DFT results

Zn2GeSe4 (I-4) was studied in r2SCAN+rVV10, where its net magnetization equals 0.00 μB/atom. Within DFT-r2SCAN, Y5Ni2Si7 (Amm2) is found to have a theoretical density of 4.62 g cm⁻³, an energy above the convex hull of competing phases of 81 meV atom⁻¹, an atomization energy per atom of 5.29 eV atom⁻¹ and a D(E_F) of 0.42 per eV per atom. Within DFT-r2SCAN, MgYCsSe3 (Cmcm) is found to have a net magnetization of 0.00 μB/atom. the NiRaSi(101) surface (Pnma) (without spin polarization) was studied in DFT-r2SCAN, where its work function φ equals 1.94 eV. Within DFT-r2SCAN, GaAs: GaAs with 3 As removed, in charge state −1, structure 10a554 is found to have an energy relative to the initial configuration of -0.41 eV. the Pt2Ge(111) surface (Pnma) was studied in DFT-r2SCAN, where its surface energy per unit area equals 1.24 J/m^2. Within DFT-r2SCAN, Al2Pt2Ba (I4/mmm) is found to have a mean atomic volume of 21.7 Å³ per atom. Within r2SCAN+rVV10, TlGaF4 (C2/c) is found to have a hole self-trapping energy of 0.99 eV, a self-trapped hole (STH) level above E_v of 2.44 eV and a self-trapped hole (STH) migration energy of 0.17 eV. Within r2SCAN+rVV10, UTaO5F (P-1) is found to have a net magnetization of 0.00 μB/atom. ErSF (P4/nmm) was studied in DFT-r2SCAN, where its theoretical density equals 7.75 g cm⁻³ and its energy above the convex hull of competing phases equals -5 meV atom⁻¹. In the lab, it shows a density of 7.63 g/cm³ (tetragonal PbFCl type, X-ray density). Within DFT-r2SCAN, Ni2Ti4P5 (R-3m) is found to have a heat of formation of -1.12 eV atom⁻¹. Within DFT-r2SCAN, KLiSO4 (P63) is found to have a theoretical density of 2.40 g cm⁻³, an energy above the convex hull of competing phases of -7 meV atom⁻¹ and an atomization energy per atom of 4.44 eV atom⁻¹. Experiment gives it a density of 2.39 g/cm³ (hexagonal). Within learned potential, on a structure that it relaxed and DFT didn't, the TlRh6Sb4(10-10) surface (P-6m2) is found to have a N adsorption energy from a machine-learned potential (structure relaxed with the same potential) of 1.25 eV, an O adsorption energy from a machine-learned potential (structure relaxed with the same potential) of 1.33 eV and a ΔE_ads(N*) − ΔE_ads(O*) (MLFF energies, MLFF-optimised structures) of -0.08 eV. Within DFT-r2SCAN, BeCd3Te4 (I-42m) is found to have a theoretical density of 5.63 g cm⁻³, an energy above the convex hull of competing phases of 19 meV atom⁻¹ and an atomization energy per atom of 2.54 eV atom⁻¹. HfCaN2 (R-3m) was studied in DFT-r2SCAN, where its theoretical density equals 7.88 g cm⁻³, its energy above the convex hull of competing phases equals -183 meV atom⁻¹ and its atomization energy per atom equals 6.32 eV atom⁻¹. CaZrB2O6 (R-3) was studied in r2SCAN+U, scaled to measurement, where its Mn²⁺ emission energy (r2SCAN+U) equals 2.25 eV. Within r2SCAN+rVV10, the BeRaSe2(120) surface (P21/c) is found to have a surface energy per unit area of 0.51 J/m^2. SnTiY2O7 (Imma) was studied in DFT-r2SCAN, where its theoretical density equals 5.63 g cm⁻³, its energy above the convex hull of competing phases equals 10 meV atom⁻¹ and its atomization energy per atom equals 6.52 eV atom⁻¹. TiFeOsSi (F-43m) was studied in DFT-r2SCAN, where its theoretical density equals 10.66 g cm⁻³, its energy above the convex hull of competing phases equals 41 meV atom⁻¹ and its atomization energy per atom equals 6.13 eV atom⁻¹. Within DFT-r2SCAN, Pt7UTh2 (I4/mmm) is found to have a largest atomic magnetic moment of 1.79 μ_B, a magnetization of 0.00 T, an unsigned degree of spin polarisation at E_F of 0.0 % and an energetic preference for ferromagnetism over the lowest-lying alternative ordering of -20 meV per magnetic atom. Within DFT (LDA), Bi4Sm2O9 (Ibam) is found to have a theoretical density of 8.73 g cm⁻³. Within DFT-r2SCAN, the B2 OsHf(100) surface is found to have a surface energy per unit area of 3.02 J/m^2. Within DFT-r2SCAN, TlBiP2O8 (I-4) is found to have a net magnetization of 0.00 μB/atom. Within a learned potential, on slabs that it relaxed and DFT didn't, ErPO4 (I41/amd) is found to have a mean surface energy γ of the equilibrium morphology (slabs relaxed by ML force field, not by DFT) of 1.09 J/m^2, a Wulff area fraction of the main facet family from slabs relaxed with a machine-learning potential but not with DFT of 58 %, a Wulff shape flatness (MLIP-relaxed slabs, no DFT relaxation) of 1, an elongation of the equilibrium crystal shape from slabs relaxed with a machine-learned potential rather than DFT of 1.69 and an ECS sphericity from MLFF-relaxed slabs without DFT relaxation of 0.86.